DFT results

| crystal | symmetry | case | functional | remark | net reaction energy per atom removed [eV] |
|---|---|---|---|---|---|
| bulk Mo crystal | Im-3m | etch reaction Mo(s) + 3 HCOOH(g) → Mo(HCOO)3(g) + 1.5 H2(g) | rev-vdW-DF2//r²SCAN+rVV10 | only r2SCAN+rVV10 has a lab check's verdict | 1.07 |
| (10-14) NiCl2 with one additional NiCl2 unit | - | reaction Ni* + 2 Cl* + PEt3(g) → NiCl2(PEt3)(g) at the added Ni atom (originally bonded to 4 Cl), surface unit cell of 1.44 nm² | ωB97M-V//r²SCAN+rVV10 | not checked against measurements; a structure isn't fully relaxed; another spin state is close in energy | 0.03 |
| crystalline YF3 | Pnma | etch reaction YF3(s) + 3 CH4(g) → Y(CH3)3(g) + 3 HF(g) | ωB97M-V//r²SCAN+rVV10 | only r2SCAN+rVV10 has a lab check's verdict | 13.02 |
| crystalline Ga2O3 | C2/m | etch reaction 1/2 Ga2O3(s) + 3 CH3OH(g) → Ga(OCH3)3(g) + 1.5 H2O(g) | ωB97M-V//r²SCAN+rVV10 | only r2SCAN+rVV10 has a lab check's verdict | 2.03 |
| fluorinated wurtzite ZnO(10-10) with 11.9 F/nm² | - | reaction Zn* + 2 F* + 2 CF3COOH(g) → Zn vacancy + Zn(CF3COO)2(g) + 2 HF(g) at a top Zn atom (originally bonded to 4 F and 1 O), surface unit cell of 1.34 nm² | rev-vdW-DF2//r²SCAN+rVV10 | r2SCAN+rVV10 missed its lab check on which materials etch; the surface is metastable, as it has a lower form | 1.91 |
| fluorinated anatase TiO2(101) carrying 10.3 F/nm² | - | reaction Ti* + 4 F* + Sn(acac)2(g) → Ti vacancy + TiF3(acac)(g) + SnF(acac)(g) at a top Ti atom (originally bonded to 4 O and 2 F), surface unit cell of 1.16 nm² | RPBE//r²SCAN+rVV10 | r2SCAN+rVV10 missed its lab check on which materials etch | 0.92 |
| crystalline ZnF2 | P42/mnm | etch reaction ZnF2(s) + 2 CH4(g) → Zn(CH3)2(g) + 2 HF(g) | RPBE//r²SCAN+rVV10 | only r2SCAN+rVV10 has a lab check's verdict | 2.97 |
| CoCl2(10-14) | - | reaction Co* + 2 Cl* + HNMe2(g) → Co vacancy + CoCl(NMe2)(g) + HCl(g) at a top Co atom (originally bonded to 5 Cl), 1.49 nm² cell | HSE06-D3(BJ)//r²SCAN+rVV10 | r2SCAN+rVV10 missed its lab check on which materials etch | 4.03 |
| crystalline LaF3 | P-3c1 | etch reaction LaF3(s) + 2 HBr(g) → LaFBr2(g) + 2 HF(g) | ωB97M-V//r²SCAN+rVV10 | only r2SCAN+rVV10 has a lab check's verdict | 4.64 |
| crystalline CdF2 | Fm-3m | etch reaction CdF2(s) + 2 Hhfac(g) → Cd(hfac)2(g) + 2 HF(g) | ωB97M-V//r²SCAN+rVV10 | only r2SCAN+rVV10 has a lab check's verdict | 1.97 |
| α-AlF3(01-12) with one added AlF3 unit | - | reaction Al* + 3 F* + Hacac(g) → AlF2(acac)(g) + HF(g) at the added Al atom (originally bonded to 5 F), 1.92 nm² cell | RPBE//r²SCAN+rVV10 | r2SCAN+rVV10 missed its lab check on which materials etch | 0.93 |
| 5-fold site on the GaF3(01-12) surface | - | reaction Ga* + 3 F* + C2H6(g) → Ga vacancy + GaF2(C2H5)(g) + HF(g) at a top Ga atom (originally bonded to 5 F), surface unit cell of 2.01 nm² | HSE06-D3(BJ)//r²SCAN+rVV10 | r2SCAN+rVV10 missed its lab check on which materials etch | 4.73 |